DFT (PBEsol) gives CoTe5 (space group P2/m) (at 1 GPa) a near-Fermi-level density of states (DOS, window half-width ≈ 0.2 eV) of 0.594 states/eV per atom.

DFT (r2SCAN) predicts that Mg3HgO4 (space group P4/mmm) has a near-Fermi-level density of states (DOS, window half-width ≈ 0.2 eV) of 0.041 states/eV per atom.

r2SCAN+SOC predicts that tetragonal Al2FeMn (space group P4/mmm) (+2% biaxial strain parallel to (100)) has a near-Fermi-level density of states (DOS, window half-width ≈ 0.2 eV) of 0.621 states/eV per atom, a maximum spin magnetic moment on a single atom of 2.808 Bohr magnetons and a magnitude of the largest atomic orbital magnetic moment of 0.022 Bohr magnetons.

hybrid DFT (HSE06) predicts that Pt2CuIn (space group I4/mmm) has a near-Fermi-level density of states (DOS, window half-width ≈ 0.2 eV) of 0.222 states/eV per atom and a mean carrier speed at the Fermi energy of 11.91 10⁵ m/s.

DFT (r2SCAN) predicts that hexagonal Ta2As (space group P-62m) has a near-Fermi-level density of states (DOS, window half-width ≈ 0.2 eV) of 0.462 states/eV per atom.

DFT (r2SCAN) gives cubic Sc4PSe3 (space group Pm-3m) (+2% biaxial strain parallel to (111), zero out-of-plane strain) a near-Fermi-level density of states (DOS, window half-width ≈ 0.2 eV) of 0.510 states/eV per atom, an E(ε) − E(0) of 10.21 meV atom⁻¹ and an average in-plane stress (tensile positive) of 3.912 GPa.

DFT (r2SCAN) predicts that trigonal ZnCu3Sc2 (space group P-3m1) (same cell size and shape as Sc2Ir3Zn) has a near-Fermi-level density of states (DOS, window half-width ≈ 0.2 eV) of 0.581 states/eV per atom, a free-carrier plasma energy averaged over all directions of 4.831 eV, an ω_p (basal plane) of 4.573 eV, an ω_p ∥ c of 5.309 eV, a direction-averaged ρλ of 10.12 10⁻¹⁶ Ω m² and a basal-plane ρλ of 10.76 10⁻¹⁶ Ω m².

WC predicts that B2 GaCo (space group Pm-3m) (+1% biaxial strain parallel to (111)) has a near-Fermi-level density of states (DOS, window half-width ≈ 0.2 eV) of 0.727 states/eV per atom and a mean carrier speed at the Fermi energy of 2.607 10⁵ m/s.

DFT (r2SCAN) predicts that orthorhombic InGaNAs (space group Pmn21) (-1% biaxial strain parallel to (001)) has a near-Fermi-level density of states (DOS, window half-width ≈ 0.2 eV) of 0.017 states/eV per atom, an E(ε) − E(0) of 1.565 meV atom⁻¹ and an average in-plane stress (tensile positive) of -1.353 GPa.

SCAN predicts that cubic RhRuZr2 (space group Fm-3m) has a near-Fermi-level density of states (DOS, window half-width ≈ 0.2 eV) of 0.752 states/eV per atom and a mean carrier speed at the Fermi energy of 4.205 10⁵ m/s.

OFR2 gives monoclinic Pd3TeS3Se2 (space group Cm) (remark: doubtful: the average over energy may be far from the value at the Fermi level itself, and can even change the other way) a near-Fermi-level density of states (DOS, window half-width ≈ 0.2 eV) of 0.392 states/eV per atom.

vdW-DF3-opt2 gives Ga3AlAsBi3 (space group Pmm2) a near-Fermi-level density of states (DOS, window half-width ≈ 0.2 eV) of 0.066 states/eV per atom.

BLYP predicts that TiNb2 (space group Cmcm) has a near-Fermi-level density of states (DOS, window half-width ≈ 0.2 eV) of 1.578 states/eV per atom.

r2SCAN+SOC predicts that monoclinic SnPd5 (space group C2/m) (-3% biaxial strain parallel to (010)) has a near-Fermi-level density of states (DOS, window half-width ≈ 0.2 eV) of 0.531 states/eV per atom.

DFT (LDA) gives LaIrGa5 (space group P4/mmm) a near-Fermi-level density of states (DOS, window half-width ≈ 0.2 eV) of 0.310 states/eV per atom.

DFT (LDA) gives tetragonal Cu4Ni (space group I4/m) a near-Fermi-level density of states (DOS, window half-width ≈ 0.2 eV) of 0.425 states/eV per atom.

hybrid DFT (HSE06) predicts that orthorhombic ordered Zr0.5Ti0.5MoN2 (space group Pmmm) has a near-Fermi-level density of states (DOS, window half-width ≈ 0.2 eV) of 0.495 states/eV per atom.

DFT (r2SCAN) gives trigonal HfMnN2 (space group P3m1) (remark: doubtful: a missing or small moment may come from starting with too little spin, or none) a near-Fermi-level density of states (DOS, window half-width ≈ 0.2 eV) of 0.536 states/eV per atom and a mean carrier speed at the Fermi energy of 3.199 10⁵ m/s.

DFT (r2SCAN) gives trigonal Zn2Rh3Sb (space group P-3m1) (+3% axial strain in the [11-20] direction) a near-Fermi-level density of states (DOS, window half-width ≈ 0.2 eV) of 0.515 states/eV per atom and an axial stress under uniaxial loading (tensile positive) of 5.224 GPa.

r2SCAN+rVV10 predicts that tetragonal CuCo4Sc5 (space group P4/mmm) (remark: doubtful: the cells may be in different spin or electronic states, so their differences needn't come from the stated change) has a near-Fermi-level density of states (DOS, window half-width ≈ 0.2 eV) of 0.436 states/eV per atom.

rSCAN predicts that tetragonal SnCd2Mg (space group P4/mmm) has a near-Fermi-level density of states (DOS, window half-width ≈ 0.2 eV) of 0.356 states/eV per atom.

hybrid DFT (HSE06) predicts that orthorhombic MoTiSi4 (space group F222) has a near-Fermi-level density of states (DOS, window half-width ≈ 0.2 eV) of 0.198 states/eV per atom.

PBEsol+SOC predicts that tetragonal Co3Fe2Mn (space group P4/mmm) has a near-Fermi-level density of states (DOS, window half-width ≈ 0.2 eV) of 0.552 states/eV per atom, a maximum spin magnetic moment on a single atom of 3.016 Bohr magnetons and a magnitude of the largest atomic orbital magnetic moment of 0.071 Bohr magnetons.

DFT (r2SCAN) gives BaRh2O6 (space group P-31m) (remark: doubtful: the average over energy may be far from the value at the Fermi level itself, and can even change the other way) a near-Fermi-level density of states (DOS, window half-width ≈ 0.2 eV) of 0.515 states/eV per atom.

DFT (r2SCAN) predicts that cubic MoNb (space group Fd-3m) has a near-Fermi-level density of states (DOS, window half-width ≈ 0.2 eV) of 0.630 states/eV per atom, a mean carrier speed at the Fermi energy of 7.800 10⁵ m/s, a free-carrier plasma energy averaged over all directions of 8.296 eV and a direction-averaged ρλ of 6.443 10⁻¹⁶ Ω m².

OFR2 gives orthorhombic NiSiGe (space group Pmn21) (same cell size and shape as PtSiGe) a near-Fermi-level density of states (DOS, window half-width ≈ 0.2 eV) of 0.474 states/eV per atom.

MS2 gives CsCl-type AlCo (+2% biaxial strain parallel to (111)) a near-Fermi-level density of states (DOS, window half-width ≈ 0.2 eV) of 0.414 states/eV per atom, a mean carrier speed at the Fermi energy of 2.590 10⁵ m/s, an E(ε) − E(0) of 10.79 meV atom⁻¹ and an average in-plane stress (tensile positive) of 8.648 GPa.

TM gives trigonal Nb2Ta4C3 (space group P31m) a near-Fermi-level density of states (DOS, window half-width ≈ 0.2 eV) of 0.265 states/eV per atom.

DFT (r2SCAN) gives AuGa (space group P63/mmc) a near-Fermi-level density of states (DOS, window half-width ≈ 0.2 eV) of 0.326 states/eV per atom, a mean carrier speed at the Fermi energy of 10.69 10⁵ m/s, a free-carrier plasma energy averaged over all directions of 7.915 eV, an ω_p (basal plane) of 8.158 eV, an ω_p ∥ c of 7.407 eV and a direction-averaged ρλ of 9.606 10⁻¹⁶ Ω m².

DFT (PBEsol) gives orthorhombic ordered ZnSe0.25Te0.75 (space group Cmmm) a near-Fermi-level density of states (DOS, window half-width ≈ 0.2 eV) of 0.435 states/eV per atom, a G_VRH of 24.53 GPa, an E_VRH of 65.68 GPa, a ν (Hill average) of 0.339, a longitudinal wave velocity of the polycrystalline aggregate of 3.802 km/s and a polycrystalline shear wave velocity of 1.878 km/s.

vdW-DF2 predicts that trigonal Hf2O (space group P-3m1) has a near-Fermi-level density of states (DOS, window half-width ≈ 0.2 eV) of 0.239 states/eV per atom and a mean carrier speed at the Fermi energy of 6.047 10⁵ m/s.

optB86b-vdW gives trigonal Y2BaSe3 (space group P-3m1) (same cell size and shape as BaLa2Se3) a near-Fermi-level density of states (DOS, window half-width ≈ 0.2 eV) of 0.501 states/eV per atom.